* Co2MoPt4W in Amm2, No. 38, m/n superlattice, m = 1, n = 1: PBEsol mean distance from W to its 12 nearest neighbours 2.686 Å